Compound & System & Theory & Remark & Adsorption energy (negative if bound) [eV] \\
\hline
H$_{2}$S on an amorphous SiO$_{2}$ film surface with [OH] = 4.1 nm⁻² & coverage 0.69 per nm², intact & HSE06-D3//r²SCAN+rVV10 & the same calculation in r2SCAN+rVV10 missed its lab check; one small patch, and a learned potential made the glass; the surface is metastable, as it has a lower form & -0.56 \\